{"formula": "LaIrSn", "sg": "P6̄2m, no. 189", "xc": "DFT-r2SCAN", "net moment [μB per atom]": 0.00}
{"formula": "TaSeS", "sg": "R3m, no. 160", "xc": "r2SCAN+rVV10", "net moment [μB per atom]": 0.24}
{"formula": "Pd5Tl2Bi", "sg": "P4/mmm", "xc": "DFT-r2SCAN", "net moment [μB per atom]": 0.00}
{"formula": "SrAg₂SnSe₄", "sg": "P3₁21, no. 152", "xc": "HSEsol", "net moment [μB per atom]": 0.00}
{"formula": "V2InC", "sg": "P63/mmc", "xc": "DFT-r2SCAN", "net moment [μB per atom]": 0.00}
{"formula": "CsHfF₅", "sg": "P4/m, no. 83", "xc": "DFT-r2SCAN", "net moment [μB per atom]": 0.00}
{"formula": "CaCu₂AlSe₄", "sg": "I4̄2m, no. 121", "xc": "DFT-PBE", "net moment [μB per atom]": 0.00}
{"formula": "Ba₈PdTe₅O₂₄", "sg": "P2₁/m, no. 11", "xc": "DFT-r2SCAN", "remark": "the magnetic order is undecided", "net moment [μB per atom]": 0.00}
{"formula": "rock-salt ScAs", "xc": "DFT-PBE", "net moment [μB per atom]": 0.00}
{"formula": "Ba₂LaAg₅S₆", "sg": "C2/m, no. 12", "xc": "r2SCAN+rVV10", "net moment [μB per atom]": 0.00}
{"formula": "Cs₂MnVF₆", "sg": "Fm3̄m, no. 225", "xc": "DFT-r2SCAN", "net moment [μB per atom]": 0.20}
{"formula": "Li5CuS3", "sg": "Amm2", "xc": "DFT-HSE06", "net moment [μB per atom]": 0.00}